## As1 Cd2 P3 Si2 (C2)
DD-r2SCANH with spin-orbit coupling results
computed bandgap energy: 2.0 eV

## ScSbO4 (I41md), (100) surface
r2SCAN results
specific surface energy: 1.1 J/m²

## Li2 Na2 Zn15 (R$\bar{3}$m), (21$\bar{3}$1) slab
r2SCAN results
specific surface energy: 0.9 J/m²

## Cd1 In1 Sb1 Te2 Zn1 (Cm)
r2SCAN+rVV10 results
compression modulus: 45 GPa

## Ba1 S7 Tl4 (Pmn2$_{1}$)
an independent-particle absorption spectrum (r2SCAN+rVV10, shifted to HSE06's gap) results
remark: by direct transitions alone, 0.14 eV above the indirect gap
absorption onset (α = 1 μm⁻¹): 1.75 eV

## Al1 S2 Sb1 Te1 (Cmc2$_{1}$)
optB88-vdW results
ρ: 4.19 g/cm3
E$_{compound}$ − E$_{competing}$ phases: 144 meV per atom

## GaV3O9 (C2/c)
r2SCAN results
static dielectric constant κ: 10

## boron nitride (F$\bar{4}$3m)
r2SCAN results
computed Kane energy parameter of the lowest vertical band-to-band transition: 17.09 eV